First-principles data

Q: What does r2SCAN+rVV10 give for tetragonal BaTiO₃ (110) (distorted by relaxation) on a ML MoS₂ substrate (remark: it rests on a soft mode; an idealized interface; this method failed its lab check)?
A: The static (relaxed-ion) inverse interfacial capacitance is 9.1 m²/F and the ΔEOT (relaxed ions) is 3.1 Å.

Q: What does HSE06 with spin–orbit coupling give for an AlAsSb (Sb fraction 0.6875)/GaPSb (Sb fraction 0.875) heterostructure grown on Al₀.₅Ga₀.₅Sb(001)?
A: The conduction band step from AlAs₀.₃₁₂₅Sb₀.₆₈₇₅ to GaP₀.₁₂₅Sb₀.₈₇₅ is -0.395 eV, the valence band step from GaP₀.₁₂₅Sb₀.₈₇₅ to AlAs₀.₃₁₂₅Sb₀.₆₈₇₅ is -0.502 eV, the calculated band gap E_g of AlAs₀.₃₁₂₅Sb₀.₆₈₇₅ is 1.328 eV and the calculated band gap E_g of GaP₀.₁₂₅Sb₀.₈₇₅ is 0.432 eV.

Task: estimate the r2SCAN+rVV10 result for hexagonal Ti (101̄1) on a tetragonal ZnSnAs₂ (110) substrate (remark: this method failed a lab check: work of separation).
Answer: work of separation 2.92 J/m2

Q: What does r2SCAN+rVV10 with HSE06 band edges give for LiTaO₃ (101̄0) with an In (101) overlayer?
A: The n-SBH is 1.16 eV.

Q: What does r2SCAN+rVV10 give for tetragonal FePt (001) on a cubic CrN (100) substrate (remark: this method failed a lab check: work of separation)?
A: The work of separation is 2.70 J/m2.

Q: What does r2SCAN+rVV10 give for anatase-structured TiO₂ (001) with a Pt₃Sn (111) overlayer?
A: The equilibrium interfacial distance d_0 is 2.28 Å.

Task: estimate the r2SCAN+rVV10 with HSE06 band edges result for Mo0.75W0.25S2 on HfSSe (remark: this method failed a lab check: barrier for holes).
Answer: valence band step from Mo₀.₇₅W₀.₂₅S₂ to HfSSe -0.036 eV

Task: estimate the r2SCAN+rVV10 result for P-62m TaN(10-11) on Pm-3m YMg(110).
Answer: work of separation 3.03 J/m2, minimum distance across the interface d_min 2.17 Å and junction contact potential 0.39 eV